Computed values

free-standing (110) slab of tetragonal (P42/nmc) HfO2 with 6 cation layers, indexed in a 3.6 × 3.6 × 5.2 Å basis, double-sided HF adsorption, 2 per side per 26 Å² cell by HSE06 on r2SCAN+rVV10 geometries (remark: not checked against measurements; it may have no barrier to the lower form; sensitive to the arrangement of H; only metastable; the k-mesh can miss a band edge) -> E_vac − E_VBM averaged over both surfaces 8.25 eV, E_ea averaged over the two sides 1.83 eV, calculated bandgap (counting any surface states) 6.4 eV
m-ZrO2 (011) slab in vacuum (P21/c, 7 cation layers), pristine surface by one-shot HSE06 on r2SCAN+rVV10 orbitals and geometries (remark: this method missed its lab check; the k-mesh can miss a band edge) -> ionisation energy from the bulk band edge (face with the higher vacuum level) 7.41 eV, ionisation energy from the bulk band edge (face with the lower vacuum level) 7.02 eV
unsupported 12-cation-layer (101) slab cleaved from ferroelectric o-Hf0.5Zr0.5O2 (Pca21), polarized along c, alternating planes of hafnium and zirconium, F⁻ attached to the positive face and fluorine substituted for oxygen on the negative face, 1 of each per 37 Å² by one-shot HSE06 on r2SCAN+rVV10 orbitals and geometries (remark: this method missed its lab check; the k-mesh can miss a band edge) -> IE from the bulk valence band edge (P⁺ face) 7.76 eV, bulk-referenced ionization potential of the negatively polarized surface 8.05 eV